barium bismuth phosphide Ba4BiP (Cmcm) / PBE / atomic volume 41.2 Å³ per atom
Al2SbAs (P-4m2) / PBE / atomic volume 26.7 Å³ per atom